First-principles data

Compound, System, Method, Remark, 0 K thermochemical threshold energy [eV]
gas-phase ion-pair formation e⁻ + RhCp(py) → RhCp⁻ + pyridine⁺ + e⁻, py: pyridine, r2SCAN-D4//ωB97X-D3(BJ), not checked against measurements, 10.32
gas-phase ion-pair formation e⁻ + HNEtMe → CH2NHMe⁺ + CH3⁻ + e⁻, parent molecule: ethylmethylamine, ωB97M-V//ωB97X-D3(BJ), not checked against measurements, 9.20
gas-phase dissociative ionization e⁻ + SnMe2(tBu) → SnMe2⁺ + tBu + 2 e⁻, -, r2SCAN-D4//ωB97X-D3(BJ), not checked against measurements, 8.72
gas-phase dissociative ionization e⁻ + Ru(acac)2(CO) → Ru(acac)2 + CO⁺ + 2 e⁻, acac: acetylacetonato, ωB97M-V//ωB97X-D3(BJ), not checked against measurements, 15.75
gas-phase EI fragmentation pathway SbO2(OH) + e⁻ → SbO(OH) + O⁺ + 2e⁻, -, CCSD(T)//ωB97X-D3(BJ), not checked against measurements, 15.83
the gas-phase dissociative ionization e⁻ + HfOI → HfI⁺ + O + 2 e⁻, -, PBE0-D3(BJ)//ωB97X-D3(BJ), not checked against measurements, 14.41
gas-phase dissociative electron attachment e⁻ + MnCp(OH) → Mn(OH) + Cp⁻, -, B2GP-PLYP-D3(BJ)//ωB97X-D3(BJ), not checked against measurements, 1.46
gas-phase ion-pair formation e⁻ + Mo(NtBu)2Me2 → Mo(NtBu)Me2⁻ + NtBu⁺ (rearranged) + e⁻, -, PBE0-D3(BJ)//ωB97X-D3(BJ), not checked against measurements; a ground state's spin is unsure, 10.26
gas-phase dissociative ionization e⁻ + AlCl3(SMe2) → AlCl3⁺ + Me2S + 2 e⁻, -, B2GP-PLYP-D3(BJ)//ωB97X-D3(BJ), not checked against measurements, 12.69
InHF⁺ formation from gas-phase InHFCl (e⁻ + InHFCl → InHF⁺ + Cl + 2e⁻), -, ωB97M-V//ωB97X-D3(BJ), not checked against measurements, 11.60
"SH⁻ formation from gaseous AlCl2(SH) by electron-induced ion-pair dissociation, leaving AlCl2⁺", -, ωB97M-V//ωB97X-D3(BJ), not checked against measurements, 9.51
gas-phase EI fragmentation pathway SiF3(NH3) + e⁻ → SiF2(NH3) + F⁺ + 2e⁻, -, ωB97M-V//ωB97X-D3(BJ), not checked against measurements, 21.54
electron-impact dissociative attachment of AlH2(OH2) gas forming AlH(OH2) and H⁻, -, CCSD(T)//ωB97X-D3(BJ), not checked against measurements; a structure keeps a stray imaginary mode, 1.56
"dissociative (e,2e) ionization of gas-phase Ir(SiH3) to SiH3⁺ and neutral Ir", -, ωB97M-V//ωB97X-D3(BJ), not checked against measurements, 11.01
ZnF⁺ formation from gas-phase ZnF2 (e⁻ + ZnF2 → ZnF⁺ + F + 2e⁻), -, ωB97M-V//ωB97X-D3(BJ), not checked against measurements, 14.50
gas-phase dissociative electron attachment e⁻ + PMe2(iPr) → PMe2 + iPr⁻, -, B2GP-PLYP-D3(BJ)//ωB97X-D3(BJ), not checked against measurements, 3.18